ordered RhClI0.5Br1.5 in P1, triclinic by LDA (remark: doubtful: it includes the strain energy of another functional's geometry) => formation energy referenced to the C2/m phases of RhClI2 and RhClBr2 2.505 meV/atom